First-principles data

Within r²SCAN and HSE06, Cs4Cu3F10 in C2 (remark: signs depend on the cell's orientation) is found to have a piezoelectric charge coefficient d14 of -0.9 pC/N, a piezoelectric charge coefficient d16 of -0.9 pC/N, a piezoelectric charge coefficient d21 of -1.5 pC/N, a piezoelectric charge coefficient d22 of -1.4 pC/N, a piezoelectric charge coefficient d23 of 2.3 pC/N and a piezoelectric charge coefficient d25 of 0.8 pC/N. TaO2 in I4_1/a was studied in r²SCAN + SOC (remark: The undoped crystal's own electrons and holes change the coefficient by 10 μV/K or more up to 10¹⁹ per cm³ at 600 K and up to 10²⁰ at 900 K, and the second set's often at heavier doping and lower temperature too. Those values, of which some even have their sign reversed, hang on the gap, and on giving electrons and holes the same relaxation time. r2SCAN usually makes a gap too narrow. HSE06 gives these bands a gap of 1.32 eV; The holes are so heavy that they may hop rather than move in bands, which the calculation assumes), where its intrinsic S_aa(600 K) equals -469 uV/K, its intrinsic S_aa(900 K) equals -305 uV/K, its intrinsic c-axis thermopower at 600 K equals -83 uV/K and its intrinsic c-axis thermopower at 900 K equals -96 uV/K.